DFT results

## CsSbTeO6 [P312]
r2SCAN+rVV10 results
conduction-band effective mass: 0.50 mₑ